{"compound": "gaseous TiCpCl3", "system": "name: trichloro(cyclopentadienyl)titanium", "method": "ωB97X-D3(BJ)", "Hirshfeld charge on the Ti atom [e]": 0.35, "Hirshfeld charge on the cyclopentadienyl ligand [e]": 0.17, "Hirshfeld charge on each Cl atom [e]": -0.17}
{"compound": "gaseous Ti(NHMe)(OMe)3", "system": "name: trimethoxo(methylamido)titanium", "method": "ωB97X-D3(BJ)", "Hirshfeld charge on the Ti atom [e]": 0.63, "Hirshfeld charge on the methylamido ligand [e]": -0.10, "least positive Hirshfeld charge on one methoxo ligand [e]": -0.18, "most positive Hirshfeld charge on one methoxo ligand [e]": -0.17}